{"compound": "gas-phase dissociative ionization e⁻ + Mo(NtBu)2(OH)2 → Mo(NtBu)2(OH)⁺ + OH + 2 e⁻", "method": "B2GP-PLYP-D3(BJ)//ωB97X-D3(BJ)", "remark": "not checked against measurements", "thermochemical threshold energy at 0 K [eV]": 11.20}
{"compound": "isolated Be⁰–Zr⁰ atom pair", "system": "lowest electronic state found", "method": "scalar-relativistic r²SCAN", "highest occupied orbital energy (0.1 Å apart) [eV]": -4.25, "highest occupied orbital energy (0.125 Å apart) [eV]": -3.85, "highest occupied orbital energy (0.15 Å apart) [eV]": -3.83, "highest occupied orbital energy (0.2 Å apart) [eV]": -3.12, "highest occupied orbital energy (0.25 Å apart) [eV]": -4.19, "highest occupied orbital energy (0.3 Å apart) [eV]": -4.09}
{"compound": "initially bare monoclinic ZrO2(-111), after adsorbing 6.8 HCl per nm²", "system": "1.33 nm² cell", "method": "r²SCAN+rVV10", "remark": "a rebuilt layer, which a real surface needn't reach", "mean Bader charge (added H bonded to 1 O) [e]": 0.63, "mean H-O bond length (added H bonded to 1 O) [Å]": 0.990}
{"compound": "amorphous Ga-Zn oxide (Ga:Zn = 1:5)", "system": "O atom (bonded to 1 Ga and 3 Zn; 2.95 Å from the defect) at an O vacancy (charge 0; the missing O was bonded to 2 Ga and 1 Zn; nearest metals Ga at 1.4 Å, Ga at 1.6 Å, Zn at 1.7 Å, Zn at 3.3 Å and Zn at 3.4 Å)", "method": "LAK on r²SCAN geometries", "remark": "such values missed their lab check; a learned potential made the glass", "quadrupole coupling C_Q of ¹⁷O [MHz]": -3.12}